Computed values

An O atom (bonded to 3 In and 1 Zn; 2.36 Å from the defect) at an O vacancy (charge +2; the missing O was bonded to 4 In; nearest metals In at 2.2 Å, In at 2.4 Å, In at 2.4 Å, In at 2.4 Å and Zn at 3.6 Å) in non-crystalline In–Ga–Zn oxide with [In]:[Ga]:[Zn] = 5:1:3 was studied in LAK on r2SCAN geometries (remark: such values missed their lab check; a learned potential made the glass; the sign means little, as η is near 1), where its ¹⁷O quadrupolar coupling constant C_Q equals 2.77 MHz.
An O atom (bonded to 2 Ga and 1 Zn at 1.81 to 1.99 Å) in low-density non-crystalline InGaZnO4 (mass density 5.24 g/cm³) (defect-free, quenched sample 4) was studied in HSE06 on r2SCAN geometries (remark: such values missed their lab check; a learned potential made the glass), where its ¹⁷O quadrupolar coupling constant C_Q equals 5.13 MHz.